DFT results

| Crystal | Space group | System | Theory | Remark | Result |
|---|---|---|---|---|---|
| Fe | I4/mmm | +2.4% uniaxial strain along [001] | DFT (PBE) | doubtful | E_strain 3.875 meV per atom |
| wurtzite copper(I) iodide | P6_3mc | ε_[0001] = +1.6%, uniaxial | DFT-LDA | - | E_strain 1.335 meV per atom; stress along the uniaxial loading direction (positive for tension) 1.027 GPa |
| trigonal ScGe2SbTe5 | P3m1 | ε_[1-100] = +1.6%, uniaxial | DFT-LDA | - | E_strain 1.546 meV per atom; stress along the uniaxial loading direction (positive for tension) 1.083 GPa |
| molybdenum diselenide (MoSe2) | - | nanosheet, -0.5% in-plane biaxial strain | CHGNet 0.3.0 (machine-learned potential) | - | E_strain 0.699 meV per atom; avg. in-plane σ2D (tension > 0) -0.748 N/m |
| Sn2STe | Pm | +0.75% biaxial strain in the (010) plane | DFT (PBEsol) | - | E_strain 0.521 meV per atom; average in-plane stress (tensile positive) 0.438 GPa |
| InGaSSe | P-6m2 | +2% biaxial strain in the (0001) plane, other dimensions held | PET-MAD-S 1.6+D3(BJ) (machine-learned potential) | - | E_strain 6.969 meV per atom; average in-plane stress (tensile positive) 2.132 GPa |
| PbSi4Ge5 | I-4m2 | +2% biaxial strain in the (001) plane, other dimensions held | PET-OMAD-S (machine-learned potential) | - | E_strain 8.303 meV per atom; average in-plane stress (tensile positive) 2.749 GPa |
| monoclinic ZnI2O6 | P2_1 | biaxial ε∥ = -0.75%, (001) plane | DFT (PBEsol) | - | E_strain 0.469 meV per atom; average in-plane stress (tensile positive) -0.509 GPa |
| orthorhombic tin (Sn) | Imma | biaxial ε∥ = -3%, (001) plane | GFN1-xTB (tight binding) | doubtful | E_strain 36.40 meV per atom; average in-plane stress (tensile positive) -9.146 GPa |
| Bi3SbS2Te4 | Cm | +3.38% shear strain between [100] and [010] | DFT-LDA | - | E_strain 2.951 meV per atom; shear stress σs 0.932 GPa |
| 1T-palladium ditelluride | - | (0001)-plane biaxial strain: +2%, cell clamped out of plane | MACE-MPA-0 (machine-learned potential) | - | E_strain 7.932 meV per atom; average in-plane stress (tensile positive) 2.424 GPa |
| hexagonal boron nitride | - | biaxial ε∥ = -3%, (0001) plane | r2SCAN+rVV10 | - | E_strain 61.59 meV per atom; average in-plane stress (tensile positive) -39.54 GPa |
| trigonal ordered Mg0.2Zn0.8O | P3m1 | ε_[1-100] = +2%, uniaxial | rigid-ion Morse (force field) | - | E_strain 1.449 meV per atom; stress along the uniaxial loading direction (positive for tension) 2.014 GPa |
| Zn2SSe | P-4m2 | +2.25% biaxial strain in the (001) plane, other dimensions held | LAK | - | E_strain 8.404 meV per atom; average in-plane stress (tensile positive) 2.681 GPa |
| tetragonal niobium nitride (NbN) | I4_1md | biaxial ε∥ = -2.25%, (001) plane | PET-OMAD-S (machine-learned potential) | - | E_strain 24.39 meV per atom; average in-plane stress (tensile positive) -17.12 GPa |
| BaSrHf2O6 | Fm-3m | +1.6% biaxial strain in the (110) plane | DFT (PBEsol) | doubtful | E_strain 7.129 meV per atom |